First-principles data

BEEF-vdW gives H_i^× in TiGa [P-1, #2] (32-atom cell) an electronic DOS in a window of about ±0.4 eV centered on the Fermi energy of 0.750 states/eV per atom.

HSE06 predicts that the (100) face of NiCu3 [I4/mmm, #139] (7.1 Å film) has a calculated bandgap of 0.00 eV. Experiment gives bulk Cu0.75Ni0.25 (alloy, Fm-3m) a band gap of 0 eV (metallic, no gap).

r2SCAN predicts that Hf_Mo (site 2 of 2) in Zn3Mo2O9 [P2_1/m, #11] (1 in 4) has an average nearest-neighbor distance at the 4-coordinate dopant site of 1.943 angstrom and an atomic volume change ΔΩ/Ω0 of 0.308 %.

HSE06 gives Si2CGe [C2/m, #12] an electronic DOS in a window of about ±0.2 eV centered on the Fermi energy of 0.070 states/eV per atom.

PET-OMat-S (machine-learned potential) gives In substituting for Mg in Mg3Pt3Al2 [P63/mcm] (1 in 12) an energy of substitution of 0.43 eV.

r²SCAN+SOC predicts that the (11-20) surface of TaMo6 [R-3] (11.8 Å film) has an electronic DOS in a window of about ±0.2 eV centered on the Fermi energy of 0.740 states/eV per atom.

r2SCAN predicts that a neutral Co-on-Mn antisite in MnCo2Ga3 [P4/mmm] (24-atom cell) (remark: doubtful) has an electronic DOS in a window of about ±0.4 eV centered on the Fermi energy of 0.452 states/eV per atom, a spin polarization P close to the Fermi level of -6.74 %, a net spin magnetic moment per cell of 10.42 μB and a highest spin moment of any atom of 3.435 μB.

PBEsol predicts that S_Se^× (site 5 of 5) in a sheet of TiSn4S5Se5 (30-atom cell) (remark: doubtful: it relaxed to a cell whose proportions differ from the given one's by over 8%) has a valence band maximum below the vacuum level of 5.97 eV.

HSE06 predicts that Au3In4Sn2 [I-4m2, #119] (remark: doubtful) has an electronic DOS in a window of about ±0.4 eV centered on the Fermi energy of 0.322 states/eV per atom.

PBEsol predicts that the (010) face of NiV2O6 (nickel(II) metavanadate) [Amm2, #38] (10.7 Å film) has a highest spin moment of any atom of 1.514 μB.

N12-SX predicts that the (110) surface of CdZnS2 [Pmn21] (10.2 Å film) has a calculated lowest direct bandgap of 2.926 eV.

HSE06 gives InAlTe3 [P2_1/c, #14] a calculated bandgap of 1.45 eV.

HSE06 gives CaAu2SiSe4 [I222, #23] a calculated bandgap of 1.59 eV.

PBEsol gives CaRu2S6 [P-31m, #162] a density of 4.528 g/cm^3, an average nearest-neighbor distance of 2.367 angstrom, a lattice constant a of 6.425 angstrom, a lattice parameter c of 4.458 angstrom and a mean S–neighbor distance (2 nearest neighbors) of 2.332 angstrom.

HSEsol+SOC gives the (010) face of BaSI [C2/m, #12] (6.4 Å film) an electron affinity χ of 2.17 eV.

r2SCAN gives the (10-10) surface of Cs4RbCuSb2 [R-3m] (9.1 Å film) a γ_surf of 0.25 J/m^2.

MACE-MPA-0 (machine-learned potential) predicts that RuSn8 [P-62m, #189] has a shear modulus (VRH average) of 9.08 GPa, a Hill-averaged Young's modulus of 25.87 GPa, a C11 of 65.94 GPa, a C12 of 58.38 GPa, a C13 of 47.32 GPa and a C33 of 74.94 GPa.

r2SCAN predicts that the (100) face of Hf3Sb [I-4, #82] (11.1 Å film) has an electronic DOS in a window of about ±0.2 eV centered on the Fermi energy of 0.633 states/eV per atom.

HSEsol gives TiW3N4 [Imm2] an electronic DOS in a window of about ±0.4 eV centered on the Fermi energy of 0.326 states/eV per atom.

HSE06 predicts that the (100) face of HfCuSiAs [P4/nmm, #129] (3.6 Å film) (remark: doubtful: it includes the strain energy of another functional's geometry) has a γ_surf of 1.52 J/m^2.

r2SCAN predicts that HfTiTaFe [Fmmm, #69] has a magnetization M of 0.20 Bohr magnetons per atom.

PBEsol predicts that Rh4Cu [I4/m, #87] has a volume of 13.1 Å³/atom.

PBEsol predicts that the (001) face of Co5Pt2 [C2/m, #12] (11.4 Å film) has an average nearest-neighbor distance of 2.441 angstrom, a slab thickness between the outermost nuclei of 10.05 angstrom and a separation of the closest pair of atoms of 2.350 angstrom.

r2SCAN gives the (10-10) face of Y3Ni2CuAl3 [P-62m, #189] (6.0 Å film) a γ_surf of 1.57 J/m^2.